vdW-DF2 run on SiH2I2 on clean Cu(100), coverage 0.99 per nm², reacted: split into SiH2 (on Cu) and 2 × I (on Cu), 2 I-Si bonds opened (remark: the same calculation in r2SCAN+rVV10 missed its lab check; other products may be lower) finished: reactive adsorption energy from the gas (negative if exothermic) = -1.78 eV
LAK on r2SCAN geometries run on In-Ga-O in the amorphous phase (In:Ga at. ratio 3:1), O atom (bonded to 4 In; 3.45 Å from the defect) at an O vacancy holding one H (charge -1; as H on metal; the missing O was bonded to 4 In; nearest metals In at 2.0 Å, In at 2.3 Å, In at 2.3 Å, In at 2.3 Å and In at 3.6 Å) (remark: such values missed their lab check; a learned potential made the glass; it may ionize in a larger cell; metals trap two of the electrons, and in HSE06 such forms are almost never as stable as charge +1) finished: oxygen-17 quadrupolar coupling C_Q = 2.57 MHz
HSE06 run on monoclinic ZrO2 (P21/c), Ta on Zr's site next to interstitial O, charge 0, spin 1/2, about C1 symmetry, nucleus: O with 2 O at 2.03 to 2.30 Å and 3 Zr at 2.11 to 2.38 Å, part of the defect and with the most spin (remark: this charge is never the stable one) finished: isotropic hyperfine interaction with the oxygen-17 nucleus = -58.8 MHz, ¹⁷O anisotropic hfi parameter (A∥ − a)/2 = -94.9 MHz, ¹⁷O C_Q = -8.33 MHz, nuclear quadrupole coupling asymmetry η = 0.25, local spin population from Voronoi analysis = 0.586 electrons, net s-electron spin within the atom's projector augmented-wave sphere = 0.011 electrons
LAK on r2SCAN geometries run on amorphous multicomponent oxide with In, Ga and Zn cations in a mole ratio of 2:1:3, Ga atom (bonded to 4 O; 3.54 Å from the defect) at an O vacancy with one H 3.7 Å away (charge +1; as H on metal; the missing O was bonded to 3 In and 2 Zn; the metals nearest to the vacant site are Zn at 2.2 Å, In at 2.2 Å, In at 2.3 Å, In at 2.5 Å and Zn at 2.5 Å) (remark: such values missed their lab check; a learned potential made the glass) finished: ⁷¹Ga quadrupole coupling C_Q (eQV_zz/h) = -18.6 MHz
PBEsol run on GaN(0001) with OH and H2O coadsorbed in a 3:1 ratio and occupying all top-layer Ga sites, band of the O-H stretch of weakly hydrogen-bonded OH bonded to Ga (the lower in wavenumber of 2 such; 5 modes per cell), 1.0 nm² supercell (remark: the slab has an unscreened polarization field; another conformer than in r2SCAN+rVV10) finished: mean length of the bonds involved in the stretch = 0.985 Å
RPBE at r2SCAN's lattice run on cubic Y2O3 (Ia-3), interstitial H next to interstitial O, charge +1, C1 symmetry, local vibrational mode: the highest of 4, mainly a stretch of O-H (remark: the structure may be metastable in r2SCAN; rough, as the stretch pulls hard on its neighbours) finished: harm. freq. = 3211 cm-1
r2SCAN with semicore states run on In-Ga-O in the amorphous phase (In:Ga at. ratio 1:1), O atom (bonded to 1 In and 2 Ga at 1.83 to 2.11 Å), quenched structure 6, no defects (remark: such values missed their lab check; a learned potential made the glass) finished: oxygen-17 quadrupolar coupling C_Q = 5.38 MHz
HSE06 run on 1T-HfS2 (P-3m1), Ge on S's site (remark: a charge may not be stable) finished: (−/2−) CTL below the CBM = 0.18 eV
HISS run on rutile TiO2, Ru_{Ti} defect, net magnetization 1 μB (q = -1), 0 μB (q = -2) (remark: depends on the cell's size; such values missed their lab check) finished: E_em for electron capture at q = -1 (vertical, if radiative) = 0.08 eV, vertical photoionization energy for electron emission from charge state -2 = 1.38 eV
DD-RSH-CAM run on ordered ZnSe0.25S0.75 (P-43m, #215), F_{Se} defect, atomically ordered alloy finished: F–Zn nearest-neighbour bond length for charge +1 = 2.02 Å, off-centre displacement of the F atom at charge +1 = 0.38 Å, F–Zn nearest-neighbour bond length for charge -1 = 1.92 Å, off-centre displacement of the F atom at charge -1 = 1.16 Å
r2SCAN run on Si (P6_3/mmc, #194), V on Si's site at the I3 (T2) stacking fault on (0001), net charge +1 e (remark: the charge may not stay on the guest; the cell has no gap, so the charge may not stay on the guest) finished: Bader charge of V at the site nearest the fault plane = 0.92 e, d_min(V–X) at the site nearest the fault plane, X = any neighboring atom = 2.426 Å, Q_Bader(V), far from the fault = 0.93 e, shortest bond length of V in the bulk-like region away from the fault = 2.431 Å
r2SCAN molecular dynamics run on AlSb (F-43m), recoiling Al atom, bonded to 4 Sb, 144-atom cell at 0 K, kicked along [0.27 -0.77 1], 48° from pointing at a bonded neighbour, on a line that passes 1.1 Å from the Al atom 4.2 Å ahead finished: peak displacement of the struck atom (6.91 eV recoil) = 3.62 Å, peak displacement of the struck atom (8.29 eV recoil) = 5.63 Å, peak displacement of the struck atom (9.09 eV recoil) = 5.77 Å, peak displacement of the struck atom (9.95 eV recoil) = 5.87 Å
r2SCAN run on HfZrO4 (Pc), Mg on Hf's site next to Sc on Hf's site, polar orthorhombic phase, Hf and Zr in alternate (001) planes, charge -1 (remark: such values missed their lab check, which had only other elements) finished: initial-state ΔBE(Zr 3d) vs. defect-free crystal (single atom at r = 2.9 Å from defect center) = -0.38 eV, initial-state ΔBE(Zr 3d) vs. defect-free crystal (single atom at r = 4.7 Å from defect center) = -0.23 eV
HSE06 on r2SCAN+rVV10 geometries run on O-deficient, La-doped monoclinic Hf0.25Zr0.75O2 (P21/c), 12.5% of cation sites holding La and 3.12% of O sites empty for charge neutrality, stress-free, Zr21Hf7La4O62 SQS supercell, one configuration (remark: not checked against measurements; the polar phase is strongly distorted) finished: energy difference from the polar Pca2_1 phase, E − E(Pca2_1) = -22.0 meV per formula unit
rev-vdW-DF2 run on reaction Ir(C2H4)2(acac)* → Ir(C2H4)(acac)* + C2H4* on Ir(211) precovered with 7.7 NH per nm², 1.82 nm² cell, acac: acetylacetonate (remark: this method missed its lab check on clean surfaces' barriers; the barrier may be far too high, as the path may not begin at the reactant's lowest pose; any barrier to entering the layer is left out) finished: transition-state energy referenced to the vapour-phase reactant = -0.75 eV
LAK on r2SCAN geometries run on amorphous multicomponent oxide with In, Ga and Zn cations in a mole ratio of 1:1:4, hydroxyl's H at an O vacancy holding two H (charge +2) (remark: such values missed their lab check, which had only other elements; a learned potential made the glass; some sites aren't minima in HSE06) finished: average absolute value of C_Q(²H) across 6 sites = 0.262 MHz, lowest absolute value of C_Q(²H) across 6 sites = 0.228 MHz, max. absolute ²H QCC (C_Q, 6 sites) = 0.301 MHz, 1σ variation over 6 sites in the unsigned ²H NMR quadrupolar coupling C_Q = 0.025 MHz